{"compound": "D022 NbNi3", "system": "ε = +1% along [110], all other strain components zero", "method": "DFT (PBEsol)", "frequency of the lowest Γ-point optical mode (negative values denote imaginary frequencies) [cm⁻¹]": 180.5}
{"compound": "TlCdRhCl6", "space_group": "P312, no. 149", "system": "biaxial ε∥ = -1%, (10-10) plane", "method": "DFT (r2SCAN)", "frequency of the lowest Γ-point optical mode (negative values denote imaginary frequencies) [cm⁻¹]": 31.29}
{"compound": "GaB2As2Sb", "space_group": "P3m1, no. 156", "method": "PET-MAD-S 1.6 (machine-learned potential)", "frequency of the lowest Γ-point optical mode (negative values denote imaginary frequencies) [cm⁻¹]": 67.98, "mean κ_lat (T = 300 K) [W/(m K)]": 52.67, "κph(300 K) perpendicular to the c axis [W/(m K)]": 61.08, "c-axis lattice thermal conductivity at 300 K [W/(m K)]": 35.85, "average κL at 300 K (isotopically pure) [W/(m K)]": 54.97}
{"compound": "Si3C", "space_group": "P-3m1, no. 164", "system": "ε = +3% along [11-20], all other strain components zero", "method": "hybrid DFT (HSE06)", "frequency of the lowest Γ-point optical mode (negative values denote imaginary frequencies) [cm⁻¹]": 78.79}
{"compound": "hexagonal gallium sesquisulfide", "space_group": "P6_1, no. 169", "system": "biaxial ε∥ = +2%, (11-20) plane", "method": "DFT (PBEsol)", "frequency of the lowest Γ-point optical mode (negative values denote imaginary frequencies) [cm⁻¹]": 40.99, "mean electronic dielectric constant ε∞": 6.187, "long-wavelength refractive index n∞ averaged over polarisation directions": 2.487, "measured": "unstrained Ga2S3 (γ, F-43m): electronic permittivity = 5.8 (298 K, infrared reflectivity)"}
{"compound": "Ga2AlAs3", "space_group": "I-4m2", "system": "at 0.5 GPa", "method": "DFT (r2SCAN)", "frequency of the lowest Γ-point optical mode (negative values denote imaginary frequencies) [cm⁻¹]": 73.60, "mean κ_lat (T = 300 K) [W/(m K)]": 36.92, "κph(300 K) perpendicular to the c axis [W/(m K)]": 40.14, "average κL at 300 K (isotopically pure) [W/(m K)]": 37.58}
{"compound": "Ti4WIn3", "space_group": "P4/mmm", "method": "DFT (PBEsol)", "frequency of the lowest Γ-point optical mode (negative values denote imaginary frequencies) [cm⁻¹]": 71.87, "phonon resistivity ρph perpendicular to c at T = 300 K [μΩ-cm]": 61.76, "c-axis ρe-ph at 300 K [μΩ-cm]": 406.2, "electron-phonon coupling parameter": 0.614, "electron mean free path (EMFP) at 300 K [nm]": 2.614}
{"compound": "In2GaAs2Sb", "space_group": "Cm, no. 8", "method": "DFT (r2SCAN)", "frequency of the lowest Γ-point optical mode (negative values denote imaginary frequencies) [cm⁻¹]": 47.89, "mean κ_lat (T = 300 K) [W/(m K)]": 12.31, "average κL at 300 K (isotopically pure) [W/(m K)]": 12.37}
{"compound": "YZrSnC", "space_group": "P-3m1, no. 164", "method": "DFT (PBEsol)", "frequency of the lowest Γ-point optical mode (negative values denote imaginary frequencies) [cm⁻¹]": 57.06, "c-axis ρe-ph at 300 K [μΩ-cm]": 293.7}
{"compound": "strontium thioaluminate", "space_group": "I422, no. 97", "method": "r²SCAN+D3(BJ)", "frequency of the lowest Γ-point optical mode (negative values denote imaginary frequencies) [cm⁻¹]": 63.86, "mean electronic dielectric constant ε∞": 4.302, "long-wavelength refractive index n∞ averaged over polarisation directions": 2.074, "birefringence (ne − no)": 0.104}
{"compound": "RbLi2F3", "space_group": "Immm, no. 71", "method": "hybrid DFT (HSE06)", "frequency of the lowest Γ-point optical mode (negative values denote imaginary frequencies) [cm⁻¹]": 99.80}
{"compound": "antiperovskite Ca3SnO", "space_group": "Pm-3m, no. 221", "system": "uniaxial strain ε = -3% along [111]", "method": "CHGNet 0.3.0 (machine-learned potential)", "frequency of the lowest Γ-point optical mode (negative values denote imaginary frequencies) [cm⁻¹]": -193.0}
{"compound": "TiCoSi", "space_group": "P-62m, no. 189", "system": "uniaxial strain ε = -1.2% along [11-20]", "method": "DFT (PBEsol)", "frequency of the lowest Γ-point optical mode (negative values denote imaginary frequencies) [cm⁻¹]": 99.11}
{"compound": "CaPdAu4", "space_group": "F-43m, no. 216", "method": "DFT (r2SCAN)", "frequency of the lowest Γ-point optical mode (negative values denote imaginary frequencies) [cm⁻¹]": 34.37}
{"compound": "SbNO", "space_group": "Cc, no. 9", "method": "DFT (r2SCAN)", "frequency of the lowest Γ-point optical mode (negative values denote imaginary frequencies) [cm⁻¹]": 136.1, "mean κ_lat (T = 300 K) [W/(m K)]": 4.744, "average κL at 300 K (isotopically pure) [W/(m K)]": 4.754}
{"compound": "RuRhPt2", "space_group": "P4/mmm, no. 123", "method": "DFT (LDA)", "frequency of the lowest Γ-point optical mode (negative values denote imaginary frequencies) [cm⁻¹]": 132.5}